Calculated properties

[DFT (r2SCAN)] D019 WCo3 (P6_3/mmc), isolated Cr impurity (remark: it replaces W): solution energy E_sol at solute saturation = 0.69 eV, volume change = -2.0 Å³ per solute atom, μ_solute = 2.0 Bohr magnetons
[DFT (r2SCAN)] Zr3TiZn8(10-11) surface (R3m), terminated by Zn over Zr, 3 Zn, Zr, Zn and Ti: E_vac − E_F = 4.10 eV
[r2SCAN with HSE06 band edges] AgAsTeO6 (P-31c), Si-on-As substitution (remark: further charges may be stable): N_unpaired (q = 0) = 1, N_unpaired (q = -1) = 0.00
[r2SCAN with HSE06 band edges] pyrite-type MgSe2, Br-on-Se substitution: N_unpaired (q = +1) = 0.00, N_unpaired (q = 0) = 1, N_unpaired (q = -1) = 0.00
[DFT (r2SCAN)] Ca4BiPO(112) surface (I4mm), terminated by half a layer of O over Bi and, on the other side, terminated by half a layer of O over P: average surface energy = 0.87 J/m^2, average tensile surface stress (τ_11 + τ_22)/2 = 0.0 N/m
[DFT (r2SCAN)] Mn2Co4GaSi(10-11) surface (R-3m), terminated by half a layer of Ga over Co: surface formation energy = 2.49 J/m^2
[r2SCAN+rVV10] Sn2P2Se6(010) surface (P2_1/c), terminated by Se over half a layer of Se and Sn: isotropic part of the surface stress tensor (positive for tension) = 0.2 N/m
[DFT (r2SCAN)] BiCuO2(010) surface (C2/m), terminated by BiCuO2 over BiCuO2: position of filled surface states above the valence band edge = 0.29 eV, isotropic part of the surface stress tensor (positive for tension) = 0.7 N/m